| compound | space group | system | method | calculated bandgap energy [eV] |
|---|---|---|---|---|
| Pd5AuCd2 | No. 139 | - | HSE06 | 0.0 |
| Cs3SbO4 | No. 44 | - | B1WC | 4.3 |
| vacancy-ordered double perovskite rubidium hexachloroplatinate(IV) | - | +1% biaxial strain in the (001) plane | evGW0@r²SCAN | 4.8 |
| C16H6F4N2O2 | P21/c | at 2 GPa | HSE06+D3(BJ) | 1.7 |
| W4PdGaS8 | No. 216 | - | HSE12s | 0.0 |
| In4Ga2P5As | No. 156 | - | r2SCAN | 0.5 |
| Si3N | No. 65 | at 1.5 GPa | r²SCAN+rVV10 | 0.0 |
| C10H4Br4N2 | Cc | - | HISS | 4.6 |
| MgZnGeO4 | No. 8 | - | HSE06 | 3.8 |
| InScAl2N4 | No. 119 | on the lattice of YScAl2N4 | M11 | 8.0 |
| Ba3SrNb2O9 | No. 164 | - | HSE06 | 4.5 |
| Hf2NbSnS8 | No. 10 | - | LDA | 0.0 |
| Mg2HgBeTe4 | P3m1 | - | M08-SO | 3.1 |
| Pb2ZnWO6 | Fm-3m | - | HSE06 | 3.7 |
| MgGaSiN3 | No. 9 | +2% biaxial strain in the (001) plane | PBE0 | 5.4 |
| C12H12Cl4CuN2 | No. 2 | - | HSE06+D3(BJ) | 2.3 |
| La2InO2 | No. 139 | +1.6% biaxial strain in the (001) plane, other dimensions held | HSEsol | 0.0 |
| In4AlP2Sb3 | No. 44 | on the lattice of In4AlAs2Sb3 | B1WC | 0.4 |
| Y4CoCuS2 | No. 38 | - | WC | 0.0 |
| YCoNi3Sn6 | No. 8 | - | HSE06 | 0.0 |
| ZrCu6Al | No. 123 | on the lattice of ZrPt6Al | HSE06 | 0.0 |
| Co4PdCu | No. 174 | -0.8% uniaxial strain along [11-20] | TM | 0.0 |
| ordered SrS0.5Te0.5 | No. 129 | - | PBEsol | 2.0 |
| Sn3S4Te2 | No. 156 | - | r²SCAN+D3(BJ) | 0.0 |